{"formula": "TiRu", "case": "slab model of the (110) surface, about 9 Å thick", "xc": "LDA", "average DOS within approximately ±0.2 eV of the Fermi level [states/eV per atom]": 0.717}
{"formula": "MoRuGe4", "sg": "P21/m", "case": "(010) surface, 7.0 Å film", "xc": "BEEF-vdW", "average DOS within approximately ±0.2 eV of the Fermi level [states/eV per atom]": 0.396}
{"formula": "ScMoC2", "case": "slab model of the (11-20) surface, about 8 Å thick (on the ordered crystal's own axes), with Lu for the outermost Sc", "xc": "r²SCAN", "average DOS within approximately ±0.2 eV of the Fermi level [states/eV per atom]": 0.260, "near-E_F spin polarization [%]": 46.27, "highest spin moment of any atom [μ_B]": 0.576}
{"formula": "CoNi2", "sg": "P-3m1", "case": "(0001) slab, 6.0 Å film", "xc": "PBEsol+SOC", "average DOS within approximately ±0.2 eV of the Fermi level [states/eV per atom]": 1.334, "highest spin moment of any atom [μ_B]": 1.756, "largest orbital moment magnitude on any atom [μ_B]": 0.074}
{"formula": "ZrTi4Co", "sg": "P4/mmm", "case": "(110) slab, 4.2 Å film", "xc": "r²SCAN", "average DOS within approximately ±0.2 eV of the Fermi level [states/eV per atom]": 1.032, "highest spin moment of any atom [μ_B]": 1.207}
{"formula": "CoCu2", "sg": "P-6m2", "case": "(11-20) surface, 4.9 Å film", "xc": "r²SCAN", "average DOS within approximately ±0.2 eV of the Fermi level [states/eV per atom]": 0.460, "highest spin moment of any atom [μ_B]": 2.095}
{"formula": "TiAuAl", "sg": "P63/mmc", "case": "(11-20) surface, 4.4 Å film", "xc": "HSE12s", "average DOS within approximately ±0.2 eV of the Fermi level [states/eV per atom]": 0.826}
{"formula": "Pd4P", "sg": "I41/a", "xc": "v2-sregTM", "average DOS within approximately ±0.2 eV of the Fermi level [states/eV per atom]": 0.415}
{"formula": "TiCo2Al3", "sg": "P4/mmm", "xc": "PBEsol", "average DOS within approximately ±0.2 eV of the Fermi level [states/eV per atom]": 0.520, "polycrystalline shear modulus in the Voigt-Reuss-Hill approximation [GPa]": 100.6, "modulus of elasticity (Hill average) [GPa]": 249.1, "elastic tensor component C11 [GPa]": 282.5, "elastic tensor component C12 [GPa]": 86.22, "elastic tensor component C13 [GPa]": 121.6}
{"formula": "Mn2Pd6Ag", "sg": "C2/m", "xc": "r²SCAN", "remark": "not the ground state", "average DOS within approximately ±0.2 eV of the Fermi level [states/eV per atom]": 0.460, "near-E_F spin polarization [%]": -20.72, "highest spin moment of any atom [μ_B]": 4.329}
{"formula": "Y5HfN6", "sg": "C2/m", "case": "(010) slab, 15.2 Å film", "xc": "optB88-vdW", "average DOS within approximately ±0.2 eV of the Fermi level [states/eV per atom]": 0.241}
{"formula": "ScRu2Bi", "sg": "Fm-3m", "xc": "HSE12s+SOC", "average DOS within approximately ±0.2 eV of the Fermi level [states/eV per atom]": 0.042}